Computed values

| formula | case | theory | energy relative to the unstrained cell [meV/atom] | uniaxial stress, positive in tension [GPa] |
|---|---|---|---|---|
| B2 CoFe | under uniaxial strain of +1.6% in the [001] direction | MEAM (force field) | 0.731 | 1.224 |